{"formula": "PdPt2Bi", "sg": "Imma", "xc": "r²SCAN", "mean interband ε2 from 800 to 2500 nm": 41}
{"formula": "monoclinic Na₂Zn(PO₄)(OH)", "sg": "P2₁/c", "xc": "HSE06", "computed band gap [eV]": 5.62}
{"formula": "Y2CuPdO6", "sg": "P21/c", "xc": "r²SCAN+U", "field gradient Vzz (Y) [×10²¹ V/m²]": -7.88, "field gradient's asymmetry (Y)": 0.30, "field gradient Vzz (Cu) [×10²¹ V/m²]": 19.8, "field gradient's asymmetry (Cu)": 0.19, "quadrupole coupling size (Cu) [MHz]": 105, "highest NQR line (Cu) [MHz]": 53.0}
{"formula": "Sc3Hf3TaN8", "sg": "R-3m", "xc": "r²SCAN", "colour CIELAB (L*)": 39, "colour CIELAB (a*)": -3, "colour CIELAB (b*)": -27, "colour CIELAB (C*)": 28}